DFT results

With PET-OMat-S (machine-learned potential), we obtain for GaIn3Sb4 (space group Cm) a K0 of 37 GPa.
Calculations on ZnCdMg2O4 (space group P4mm) with DFT (PBEsol) yield a K0 of 156 GPa.
Calculations on Be2CdZnSe4 (space group Cm) with PET-OMat-S (machine-learned potential) yield a K0 of 60 GPa.
With DFT (PBEsol), we obtain for Ge4Te3Se (space group R3m) a K0 of 44 GPa.
With DFT (PBEsol), we obtain for LiNa5Cl4Br2 (space group C2) a K0 of 25 GPa.
Calculations on Mg2GeSiN4 (space group P2_1) with DFT (PBEsol) yield a K0 of 166 GPa.
With DFT (PBEsol), we obtain for Ca3S2Se (space group P-6m2) a K0 of 57 GPa.
Calculations on NbTaP4 (space group Cm) with DFT (PBEsol) yield a K0 of 172 GPa.
Calculations on ScGa3Al4N8 (space group R-3m) with PET-OMat-S (machine-learned potential) yield a K0 of 213 GPa.
With PET-OMAD-S (machine-learned potential), we obtain for Pb5S2Se3 (space group C2/m) a K0 of 49 GPa.
Calculations on GaRu3 (space group P6_3/mmc) with MACE-MPA-0 (machine-learned potential) yield a K0 of 248 GPa.
With DFT (PBE), we obtain for Hg4TeSe3 (space group P-43m) a K0 of 40 GPa.
Calculations on zinc-blende InN with DFT (PBEsol) yield a K0 of 135 GPa. In experiments on InN (wurtzite, P63mc), the bulk modulus is 139 GPa (X-ray).
Calculations on Ti4CaSrBa2O12 (space group I4/mmm) with MACE-MPA-0 (machine-learned potential) yield a K0 of 174 GPa.
Calculations on WTa4C5 (space group I4/m) with PET-OMAD-S (machine-learned potential) yield a K0 of 318 GPa.
Calculations on zinc-blende GaSb (space group F-43m) with vdW-DF-cx yield a K0 of 49 GPa. Experimentally, it has a bulk modulus of 56 GPa (zincblende).
With PET-MAD-S 1.6+D3(BJ) (machine-learned potential), we obtain for chalcopyrite CdGeAs2 (space group I-42d) a K0 of 64 GPa. Measurements on CdGeAs2 (I-42d) find a bulk modulus of 69.7 GPa.
Calculations on Cd4TeSe3 (space group P-43m) with DFT (PBEsol) yield a K0 of 49 GPa.
With MACE-MPA-0 (machine-learned potential), we obtain for In9Al2GaAs12 (space group Cm) a K0 of 54 GPa.
With PET-OMAD-S (machine-learned potential), we obtain for fluorite ZrO2 a K0 of 245 GPa. In experiments on ZrO2 (cubic, Fm-3m), the bulk modulus is 239 GPa (film, nanostructure, nanocrystalline, 5-10 nm grains, stabilizer-free, derived from indentation, nanoindentation).
Calculations on NbHfN2 (space group P-3m1) with PET-OMat-S (machine-learned potential) yield a K0 of 287 GPa.
With DFT (PBEsol), we obtain for GaMg2Be9 (space group P-62m) a K0 of 84 GPa.
Calculations on zinc-blende CdS with DFT (LDA) yield a K0 of 68 GPa. In the lab, CdS (hexagonal, P63mc) shows a bulk modulus of 59 GPa (293 K, polycrystal average from single-crystal data).
Calculations on AlIn2Sc3N6 (space group C2/m) with DFT (LDA) yield a K0 of 219 GPa.
With MACE-MPA-0+D3(BJ) (machine-learned potential), we obtain for MnBi2Se2Te2 (space group R-3m) a K0 of 40 GPa.
Calculations on Sb4S3Se3 (space group Pm) with PET-MAD-S 1.6+D3(BJ) (machine-learned potential) yield a K0 of 23 GPa.
With DFT (PBE), we obtain for ZrSiC2 (space group P63mc) a K0 of 157 GPa.
With MACE-MPA-0 (machine-learned potential), we obtain for Sn3Si5 (space group Pm) a K0 of 69 GPa.
Calculations on Zn6Sr3As2PSb3 (space group P31m) with PET-OMAD-S (machine-learned potential) yield a K0 of 53 GPa.
Calculations on Al2CTe (space group R3m) with DFT (PBE) yield a K0 of 60 GPa.
Calculations on ZnMg3O4 (space group P-43m) with DFT (LDA) yield a K0 of 138 GPa.
Calculations on Ca6SiGeN2 (space group Fm-3m) with DFT (r2SCAN) yield a K0 of 62 GPa.